Computed values

Q: What does r²SCAN give for BaZn [Pm-3m]?
A: The one-dimensional r.m.s. amplitude of vibration of barium atoms at 0 K is 0.046 angstrom and the one-dimensional r.m.s. amplitude of vibration of zinc atoms at 0 K is 0.062 angstrom.

Q: What does r²SCAN give for L21 Co2TiAl?
A: The one-dimensional r.m.s. amplitude of vibration of cobalt atoms at 0 K is 0.038 angstrom, the one-dimensional r.m.s. amplitude of vibration of titanium atoms at 0 K is 0.038 angstrom and the one-dimensional r.m.s. amplitude of vibration of aluminum atoms at 0 K is 0.046 angstrom.